Calculated properties

- the reaction IrCl(CO)3* → IrCl(CO)2* + CO* on Si-terminated IrSi(011) (axes b < a < c) precovered with 7.6 Si per nm², 1.57 nm² cell: rev-vdW-DF2 (remark: this method missed its lab check on clean surfaces' barriers; an adsorbed state may be short-lived; it may split as it lands; only an estimate, as no saddle converged) activation barrier from the adsorbed reactant 0.66 eV
- 3C-silicon carbide, B dopant on a C site next to a B dopant on a Si site, 3C polytype, charge -1, spin 1/2, about C3v symmetry, nucleus: B with 3 Si at 1.93 Å and 1 B at 2.06 Å, part of the defect and with the most spin: r2SCAN on HSE06 geometries quadrupole coupling eQVzz/h of ¹¹B 2.52 MHz, net spin on the atom (in its Voronoi cell) 0.373 electrons
- gas-phase abstraction Rh(EtCp)(CO)2 + H → Rh(cyclo[C(CH2CH2)CHCHCHCH])(CO)2 + H2: r2SCAN-D4//ωB97X-D3(BJ) (remark: the same calculation in ωB97M-V missed its lab check on transition metals' reaction enthalpies) reaction enthalpy at 298 K -26.3 kJ/mol
- amorphous In-Ga-Zn-O (In:Ga:Zn = 4:2:3), Ga atom (bonded to 4 O; to 5 O without the defect; 3.14 Å from the defect) at interstitial H (charge -1; as H on metal; nearest metals Zn at 1.6 Å, In at 2.0 Å, Zn at 2.7 Å, Zn at 2.8 Å and Zn at 3.1 Å): LAK on r2SCAN geometries (remark: such values missed their lab check; a learned potential made the glass; usually not the lowest form at this charge; includes a lasting rearrangement of the glass) quadrupole coupling C_Q of ⁷¹Ga 20.8 MHz
- silicon (110) passivated with hydrogen except at the sites involved, reaction SnH3* + H* → SnH2* + H2(g) (elimination from an adsorbed fragment; the group's H leaves with the other site's H) at two bonded surface atoms (Si-SnH3 and Si-H), calculated in a cell of 1.25 square nanometers: RPBE//r2SCAN+rVV10 (remark: not checked against measurements; the path's product lies well above the lowest) reaction energy (to the separated products) 1.66 eV, reaction energy (to the adsorbed products, before desorption) 1.67 eV, desorption energy of the gaseous product -0.01 eV
- amorphous In-Ga-Zn-O (In:Ga:Zn = 1:1:4), Zn atom (bonded to 3 O and 1 H; to 4 O without the defect; 1.71 Å from the defect) at interstitial H (charge -1; as H on metal; nearest metals Zn at 1.6 Å, Zn at 1.7 Å, In at 2.9 Å, In at 2.9 Å and Zn at 3.0 Å): DFT-r2SCAN (remark: not checked against measurements; a learned potential made the glass; usually not the lowest form at this charge; without the cell's charged background, about 0.2 eV higher per unit of positive charge; with the core hole its sign may differ) initial-state Zn 1s binding-energy shift (relative to its element's mean in the defect-free film) 0.24 eV, initial-state Zn 1s binding-energy shift (relative to the same atom without the defect) 0.11 eV
- zinc blende GaN with Zn on 12.5% of the cation sites and Sn on 12.5% of the cation sites, stress-free, one quasi-random Ga36Zn6Sn6N48 cell: r2SCAN+rVV10 effective coordination number of Ga 4.0, mean bond length of Ga 1.949 Å, effective coordination number of Sn 4.0, mean bond length of Sn 2.053 Å, effective coordination number of Zn 4.0, mean bond length of Zn 2.023 Å
- H-terminated Si0.5Ge0.5(100)-(2×1) with one H per dimer atom, etch step (*Ge)(*GeH)(*Si)SiH → the surface without it + SiH2(g) (SiH2 leaving, with its neighbour's H), at the Si that starts bonded to H at 1.49, Si at 2.36, Ge at 2.40 and Ge at 2.45 Å, whose 2.40 Å bond breaks, whose 2.36 Å bond breaks, whose 2.45 Å bond breaks, 1.22 nm² cell: rev-vdW-DF2//r2SCAN+rVV10 (remark: r2SCAN+rVV10 missed its lab check on desorption; for the first to leave a perfect terrace; one random arrangement of the alloy; other bonds change too) reaction energy (to the separated products) 4.93 eV
- loss of one H atom from adsorbed CHC(C)NH2 to the Co/Si-terminated CoSi2(110) surface, leaving CHC(C)NH* and H*: RPBE//rev-vdW-DF2 activation barrier from the adsorbed reactant 1.12 eV
- non-crystalline In2O3, O atom (bonded to 4 In at 2.16 to 2.23 Å) (the lower in coupling of 2 such), quenched sample no. 7, free of defects: DFT-r2SCAN (remark: such values missed their lab check; a learned potential made the glass) quadrupole coupling C_Q of ¹⁷O 1.69 MHz, field-gradient asymmetry η 0.19
- W (tungsten) (Pm-3n, #223), interstitial Be (Be_i) diffusion: RPBE on r2SCAN geometries (remark: not checked against measurements; activation energies built on it missed their lab check) migration barrier (in all three dimensions) 0.31 eV
- Ru(0001), with a full layer of H in fcc hollows, N atom (in C12H31MoN4, which has no bond to the surface; bonded to H, 2 C and Mo) of reacted Mo(NtBu)2(NMe2)2 (turned into C12H31MoN4 (with H from the slab, with no bond to the surface)), coverage 0.63 per nm²: r2SCAN+rVV10 (remark: other products may be lower) bond length N-H 1.04 Å, bond length N-C 1.48 Å, bond length N-Mo 2.18 Å, height above the adsorbate-free surface's top heavy atom 3.4 Å
- α-cristobalite SiO2(101) with 4.9 single silanols per nm², reaction O-H* + V(NEtMe)4 → O-V(NEtMe)3* + HNEtMe (first ligand exchange), 1.63 nm² cell: RPBE//r2SCAN+rVV10 (remark: r2SCAN+rVV10 missed its lab check on barriers; a barrierless path may exist; a higher saddle may lie on the way; the saddle covers only a later part of the step) activation barrier (largest rise from a minimum to a saddle) 0.40 eV, transition-state energy (relative to the separated reactants) 0.76 eV
- the reaction ZrCpCl3* + Al(CH3)2* → ZrCpCl2* + Al(CH3)2Cl* on Al-terminated D023-ZrAl3(110): harmonic transition-state theory on rev-vdW-DF2 (remark: this method missed its lab check on barriers; the barrier may be too low, as DFT didn't follow the whole path) log10 of the forward rate constant in s⁻¹ (200 °C, per site at unit coverages) 10.2, log10 of the forward rate constant in s⁻¹ (300 °C, per site at unit coverages) 10.5, log10 of the forward rate constant in s⁻¹ (400 °C, per site at unit coverages) 10.7, log10 of the backward rate constant in s⁻¹ (300 °C, per site at unit coverages) 6.1
- Nb atom occupying an Hf site in amorphous Hf41Si11N48, mean value over the sites sampled: PBEsol on r2SCAN geometries (remark: not checked against measurements; a learned potential made the glass; the electronic state varies in some hops; sites were chosen for an easy hop of the host's atom) barrier to hop into a neighbouring Hf vacancy 1.76 eV, activation energy of the vacancy hop relative to Hf's own (barrier difference less binding) 0.22 eV
- reaction Cu(Me-amd)* → Cu(CH3NC(CH2)NCH3)* + H* on Al/Cu-terminated θ-CuAl2(101), Me-amd: N,N'-dimethylacetamidinate: rev-vdW-DF2 (remark: this method puts whole depositions too far uphill) reaction energy (each species adsorbed separately) 0.66 eV
- amorphous In-Ga-Zn-O (In:Ga:Zn = 1:3:2), Zn atom (bonded to 4 O; 3.10 Å from the defect) at interstitial H (charge -1; as H on metal; nearest metals Ga at 1.6 Å, Zn at 2.3 Å, Zn at 2.4 Å, Ga at 2.7 Å and Zn at 3.1 Å): LAK on r2SCAN geometries (remark: such values missed their lab check; a learned potential made the glass; usually not the lowest form at this charge) quadrupole coupling C_Q of ⁶⁷Zn 20.8 MHz
- hydroxyl-covered (0001) face of alpha-Al2O3 with 15.3 bridged OH groups/nm², band of the Ti-O stretch of O bonded to two Al and Ti (mixed with the Al-O stretch of O bonded to two Al and Ti; one mode per cell) at the reacting site after the step O-SiMe3* + TiCl4 → O-TiCl3* + SiMe3Cl (earlier: SiMe3(NMe2) binds at O-H and loses NMe2 as HNMe2), cell covering 1.4 square nanometres: rev-vdW-DF2 (remark: such values missed their lab check in r2SCAN+rVV10; the product may have lower forms) harmonic wavenumber 750 cm-1
- Mo3Al (Pm-3n, #223), Ar bound to the Mo vacancy: r2SCAN+rVV10 on rescaled r2SCAN geometries (remark: not checked against measurements) log10 of the vacancies per host atom needed to trap half of the Ar (100 °C) -92.4, log10 of the vacancies per host atom needed to trap half of the Ar (400 °C) -51.7, log10 of the vacancies per host atom needed to trap half of the Ar (800 °C) -32.9
- HfS2 (P-3m1) with Cl on 1.04% of the S sites (3.1×10²⁰ cm⁻³), bulk layered crystal, periodic array of neutral dopants, at the undoped r2SCAN+rVV10 lattice, no spin-orbit coupling: LAK on r2SCAN+rVV10 geometries (remark: not checked against measurements) Fermi level above the conduction band edge (undoped host with as many electrons in jellium) 0.072 eV
- the gas-phase dissociation TaCl4(hfac) → TaCl4 + hfac, hfac: hexafluoroacetylacetonato: B2GP-PLYP-D3(BJ)//ωB97X-D3(BJ) (remark: not checked against measurements) bond dissociation energy at 0 K 4.59 eV
- polar orthorhombic HfO2 (space group 29) with a cation-site Sn fraction of 6.25%, film orientation (001), biaxial strain +2%, one Hf30Sn2O64 SQS, switching path: uniform, via tetragonal: DFT-PBEsol (remark: not checked against measurements; the tetragonal structure is no minimum here, so the path may pass by others) energy of the reversed state relative to the start, with the dopants left in place 1.2 meV per formula unit, spontaneous polarization (half the charge switched along c) 44.1 μC/cm²
- monoclinic hafnium oxide, C dopant on an O site next to a Ta dopant on a Hf site, charge -2, spin 1/2, on the O site with 4 Hf at a mean 2.20 Å, about C1 symmetry, nucleus: Hf with 7 O at 2.05 to 2.27 Å, 3.4 Å from the atom with the most spin: r2SCAN on HSE06 geometries net spin on the atom (in its Voronoi cell) 0.012 electrons
- gaseous AlH3(thf), name: trihydrido(tetrahydrofuran)aluminium: G0W0@ωB97X-D3(BJ)//ωB97X-D3(BJ) binding energy of occupied level 1 (counted from the highest, with levels of like energy grouped) 10.1 eV